DFT results

Formula & Case & Method & Remark & Result \\
\hline
(0001)-oriented β-Si3N4 covered by NH2 and NH species at respective areal densities of 6.0 and 6.0 per nm² & etch step (*N)2HfF2 + HF(g) + H2O(g) → (*N)HfF3 + *NH + H2O(g) (HF breaking the Hf-N back bond, with H2O as the proton's relay; once the site has reacted with 1 HF; Hf in place of the reacting Si atom; the site also has a dative bond to *NH; the site also has a dative bond to *NH2), periodic slab with a lateral area of 1.50 nm² & RPBE//r2SCAN+rVV10 & not checked against measurements; a proton is already shared or passed in the adsorbed state & E_coads (both molecules before reaction, negative when bound) -0.71 eV \\
α-cristobalite SiO2(101) with 4.9 single silanols per nm² & reaction O-Al(acac)2* + H2O + H2O → O-Al(OH)(acac)* + Hacac + H2O (co-reactant's ligand exchange; following O-H* + Al(acac)3 → O-Al(acac)2* + Hacac; the grafted Al is bonded to one O of the surface), 1.63 nm² cell & r2SCAN+rVV10 & not checked against measurements & ΔE_coads, both molecules before reaction, negative if bound -1.05 eV; reaction energy after byproduct desorption, relative to the separated reactants 0.96 eV; E_rxn at the preferred site among those considered (non-interacting reactants to non-interacting products) 0.66 eV; E(adsorbed products before desorption) − E(separated reactants) -0.36 eV; desorption energy of the two gas-phase products 1.32 eV \\